Calculated properties

aqueous first transition state for cleaving the In-P bond of InCl₂(H₂O)-PH₂ (an InP cluster) by acid hydrolysis involving H₃O⁺, 3 further explicit waters, etchant at 1 mol/L, hydrolysis; at this point: 2 H transfers by ωB97M-V/SMD//B3LYP-D4 => Wiberg bond index of the In–P bond to the leaving group 0.75, IAO atomic charge at the In centre 1.16 e, net atomic charge of the leaving P from IAO population analysis -0.01 e
F solute at the Σ9 (114)[11̄0] STGB in fcc Rh, on Rh sites, solute coverage 0.82 atoms/nm² by PBEsol + Landauer transport (remark: the same calculation in r2SCAN missed its lab check on pure metals' clean boundaries; may not be converged) => solute-induced increase in specific grain boundary resistance 0.008 fΩ m², RA product 0.427 fΩ m², mean electron reflection probability 50.2 %, Landauer conductance per unit area 1.174 ×10¹⁵ S/m²
amorphous InGaZnO_x (In/Ga/Zn molar ratio 1/3/6), Ga atom (bonded to 4 O; 3.08 Å from the defect) at interstitial H (charge -1; as a hydroxyl; nearest metals Zn at 2.4 Å, Zn at 2.4 Å, Ga at 2.6 Å, In at 2.7 Å and Ga at 3.0 Å) by r2SCAN meta-GGA (remark: such values missed their lab check; a learned potential made the glass; metals trap two of the electrons, and in HSE06 such forms are almost never as stable as charge +1; includes a lasting rearrangement of the glass; the sign means little, as η is near 1) => ⁷¹Ga C_Q 16.4 MHz, EFG asymmetry parameter η 0.92
β-Ga2O3 [C2/m], Sr on Ga's site, on the Ga site with 6 O neighbours at a mean 2.00 Å, net spin 1 μB at charge +2 and 2 μB at charge +1 by r2SCAN meta-GGA (remark: the same atoms are lower as another defect; the spin is unsure; may be a broken-symmetry spin state; one charge would lose its carrier to a band; from an extrapolated curve; such values missed their lab check) => Franck–Condon relaxation energy in charge state +2 after a vertical transition from charge state +1 0.56 eV, S_HR in charge state +2, from the geometry of charge state +1 13
α-tin monoxide [P4/nmm, No. 129], H–F complex (Hᵢ–F_O), charge 0, atom: F with 2 Sn at 2.15 Å and 2 O at 2.78 Å, part of the defect by r²SCAN ΔSCF (remark: such values missed their lab check, which had only other elements) => F 1s XPS chemical shift vs. F on the O site (q = +1) -0.90 eV, initial-state component of the F 1s XPS chemical shift, referenced to fluorine substituting for oxygen in the +1 charge state -1.11 eV, final-state component of the F 1s CLS (vs. F_O with q = +1) 0.21 eV
Ge–Si bond cleavage in GeH₂(SiH₃)-SiH₃ (a cluster model of SiGe) by HF in aqueous solution, 4 extra explicit H2O, [etchant] = 1 M, direct route, no adduct by PBE0-D3(BJ)/SMD//B3LYP-D4 (remark: this method missed its lab check; the change with temperature is unreliable; ωB97M-V's barriers for Ge and SiGe are far above those from measured etch rates) => log₁₀(k_TST/s⁻¹) per bond (80 °C, [etchant] = 1 M) -14.0
amorphous InGaZnO_x (In/Ga/Zn molar ratio 2/3/1), O atom (neighbours Ga at 1.88 Å (which has 5 O), Zn at 1.97 Å (4 O), Zn at 2.01 Å (4 O), Ga at 2.06 Å (5 O)), non-defective cell, melt-quench realization 5 by HSE06 ΔSCF on r²SCAN geometries (remark: not checked against measurements; a learned potential made the glass) => core-electron binding energy shift ΔCEBE of O 1s from the O mean in the defect-free film 0.26 eV
amorphous In-Ga oxide (In:Ga = 2:1), O atom (neighbours In at 2.11 Å (which has 6 O), In at 2.18 Å (4 O), In at 2.24 Å (5 O), In at 2.52 Å (7 O); 3.46 Å from the defect) at an O vacancy holding one H (charge -1; as H on metal; the missing O was bonded to 2 In and 2 Ga; nearest metals In at 1.6 Å, In at 2.0 Å, Ga at 2.2 Å, Ga at 3.0 Å and Ga at 3.3 Å) by HSE06 ΔSCF on r²SCAN geometries (remark: not checked against measurements; a learned potential made the glass; it may ionize in a larger cell; metals trap two of the electrons, and in HSE06 such forms are almost never as stable as charge +1; includes a lasting rearrangement of the glass; without the cell's charged background, about 0.2 eV higher per unit of positive charge) => core-electron binding energy shift ΔCEBE of O 1s from the O mean in the defect-free film -1.28 eV
Si-H bond of SiH₂(SiH₃)-H, a model cluster for silicon, oxidized by aqueous H₂O₂ in the presence of NH₃, stepwise oxidation mechanism, with 3 additional explicit waters, etchant as a preformed complex at 1 M by LC-ωPBE-D3(BJ)/SMD//B3LYP-D4 (remark: this method missed its lab check; the change with temperature is unreliable) => log10 of the reaction rate per bond in 1/s from the Eyring equation at 80 °C with the preassociated etchant complex at 1 M -8.0
cubic indium arsenide (InAs) [F4̄3m, No. 216], biaxial tension, ε_xx = ε_yy, σ_zz = 0, z ⊥ (111) by r2SCAN meta-GGA => average biaxial true stress at 24% equibiaxial strain 9.93 GPa, average biaxial true stress at 26% equibiaxial strain 9.74 GPa
thermal ALD recipe for NiAl that doses Ni(Me-amd)2 and then Al(CH₃)₃ onto the Al-terminated NiAl(100) substrate, doses: 10 Pa for 2 s then 100 Pa for 10 s, with 5 s purges, Me-amd: N,N'-dimethylacetamidinate by a mean-field microkinetic model on r²SCAN+rVV10//rev-vdW-DF2 (worse than guessing on published processes) (remark: this model missed its lab check; growth from the precursor alone may be false; the precursor already loosens a ligand as it lands; the model has no sink for the precursor's carbon, so any that stays limits growth; no growth of NiAl, with solid C favoured; that may be false, as this functional puts deposition too far uphill) => net Al deposition per ALD cycle at 100 °C 0.12 atoms/nm², net Ni deposition per ALD cycle at 100 °C 0.15 atoms/nm²
cassiterite (tin dioxide), substitutional Os impurity at the Sn site (Os_Sn), net spin moment: 3 μB for charge +1, 2 μB for charge 0 by r²SCAN + one-dimensional multiphonon theory with HSE06 coupling (remark: other routes probably dominate; such values missed their lab check badly, and real capture can be far faster) => direct multiphonon-emission cross section for valence-band hole capture at 300 K, q = 0 4.9e-20 cm²
halite-structure MgO with 2 Ge and 2 vacancies on the Mg sublattice per 16 formula units, most favorable arrangement found, cell and ions relaxed, space group P4/mmm, referred to pseudo-cubic axes a ≤ b ≤ c by DFT-LDA (remark: the same calculation in PBEsol on the r2SCAN+rVV10 structure missed its lab check) => ε_∞ along a 3.34, electronic dielectric constant ε_∞ along b 3.22, clamped-ion dielectric constant in the c direction 3.22
3C-silicon carbide, H at an interstitial site (Hᵢ), spin state with total moment 1 μB for defect charge 0 and 0 μB for defect charge -1, metastable form of the defect at charge 0 by r2SCAN meta-GGA (remark: one charge is never the lowest (negative U); from an extrapolated curve; such barriers missed their lab check, and real ones can be far lower) => classical hole-capture energy barrier from the crossing of the configuration-coordinate curves, initial charge -1 0.03 eV
InAlP2 [P-4m2], W on In's site by DD-RSH-CAM => nearest-neighbor W-P distance (charge state +2) 2.34 Å, W off-site displacement, q = +2 0.02 Å, nearest-neighbor W-P distance (charge state +1) 2.38 Å, W off-site displacement, q = +1 0.02 Å, nearest-neighbor W-P distance (charge state 0) 2.41 Å, W off-site displacement, q = 0 0.03 Å
hydroxylated monoclinic HfO2(-111), with 2.3 terminal OH and 2.3 bridging OH per nm², surface Hf atom (bonded to 7 O; 1.8 Å below the adsorbate-free surface's top heavy atom) beside intact adsorbed TaF5, coverage 0.76 per nm² by r²SCAN on r²SCAN+rVV10 geometries (remark: partly dissociated, with a bond stretched by over 18%; a bond of the surface opens) => Bader charge on Hf in the ground state 2.66 e, Hf Bader charge (core-hole state, incl. hole charge) 2.82 e
h-boron nitride, H–Mg complex (Hᵢ–Mg_B), at the measured lattice, charge +1, spin 1/2, about C1 symmetry, nucleus: B with 3 N at 1.44 Å, 1.44 Å from the atom with the most spin by r²SCAN on HSE06 geometries (remark: in a test radical the isotropic part was over 25% off the all-electron value) => a_iso(¹¹B) -19.6 MHz, A_dip(¹¹B) (A∥ = A_iso + 2A_dip) 2.88 MHz
elementary step RuCl₂(CO)₃* + Si* ⟶ RuCl(CO)₃* + SiCl* on Si-precovered Ru(0001) at 12.6 Si per nm², supercell area of 1.59 nm² by harmonic transition-state theory on optB88-vdW//rev-vdW-DF2 (remark: the same calculation in rev-vdW-DF2 missed its lab check on clean surfaces' barriers; the surface itself rearranges; an adsorbed state may be short-lived; it may split as it lands; the layer has a lower arrangement that the search missed; the barrier may be far too high, as the path may not begin at the reactant's lowest pose; the search may have missed a lower arrangement of the layer; may be too fast, as any rise to the separated fragments isn't counted) => log10 k_fwd (s⁻¹ per site, unit coverages) at 200 °C 3.4, log10 k_fwd (s⁻¹ per site, unit coverages) at 300 °C 5.0, log10 k_fwd (s⁻¹ per site, unit coverages) at 400 °C 6.1
cubic Y2O3 [Ia-3], Al on Y's site next to Hf on Y's site, charge 0, spin 1/2, on the Y site with 6 O at a mean 2.28 Å and the Y site with 6 O at a mean 2.28 Å, about C1 symmetry, nucleus: O with 4 Y at 2.23 to 2.31 Å, 4.09 Å from the atom with the most spin by HSE06 hybrid DFT => isotropic part of the ¹⁷O hyperfine tensor -21.4 MHz, anisotropic ¹⁷O hyperfine coupling constant b (A∥ = a + 2b) -4.15 MHz, Voronoi spin population of the atom 0.076 electrons, integrated s spin density inside the atomic PAW sphere 0.002 electrons, local p-channel spin population (PAW-sphere projection) 0.017 electrons
tetragonal strontium titanate [I4/mcm, No. 140], substitutional vanadium impurity at the Ti site, net spin moment: 1 μB for charge 0, 2 μB for charge -1 by DD-r²SCAN (remark: depends on the cell's size; may include a distortion of the host itself; such values missed their lab check) => FWHM at 0 K of the luminescence from hole capture by a centre of charge -1 0.48 eV
a-InGaO (In:Ga = 1:1), O atom (bonded to 1 In and 2 Ga at 1.83 to 2.09 Å), non-defective cell, melt-quench realization 8 by r2SCAN meta-GGA (remark: such values missed their lab check; a learned potential made the glass) => ¹⁷O quadrupolar coupling constant C_Q 5.75 MHz, EFG asymmetry parameter η 0.33
the transition state of the gas-phase protolysis Ti(CH3)2Cp2 + HI → Ti(CH3)Cp2I + CH4, singlet path, step 2 of 2 by ωB97X-D3(BJ) => imaginary frequency magnitude 114 cm-1, d(Ti–H) of the additional bond between the reactants 2.28 Å, Ti-H MBO (additional reactant–reactant bond) 0.13, sum of Hirshfeld charges on the atoms of the first reactant 0.49 e
HZO (HfZrO₄) [Pc, No. 7], Ta–C complex (Ta_Hf–C_O), polar orthorhombic phase, Hf and Zr in alternate (001) planes, charge 0, spin 1/2, on the O site with 2 Hf and 1 Zr at a mean 2.11 Å, about C1 symmetry, nucleus: O with 2 Zr at 2.03 to 2.15 Å and 1 Hf at 2.12 Å, 2.91 Å from the atom with the most spin by HSE06 hybrid DFT (remark: this charge is never the stable one) => ¹⁷O principal hyperfine coupling constant (smallest in magnitude) -6.04 MHz, ¹⁷O A-tensor eigenvalue of intermediate magnitude -6.05 MHz, ¹⁷O principal hyperfine coupling constant (largest in magnitude) -15.6 MHz, core-polarisation term of the isotropic ¹⁷O HFCC 2.42 MHz
amorphous InGaZnO_x (In/Ga/Zn molar ratio 3/1/1), Ga atom (bonded to 5 O; 3.85 Å from the defect) at an O vacancy holding two H (charge 0; as two H on metals; the missing O was bonded to 4 In; nearest metals In at 2.1 Å, In at 2.2 Å, In at 2.4 Å, In at 2.6 Å and In at 3.8 Å) by r2SCAN meta-GGA (remark: such values missed their lab check; a learned potential made the glass; the structure isn't a minimum in HSE06) => ⁷¹Ga C_Q -17.2 MHz, EFG asymmetry parameter η 0.76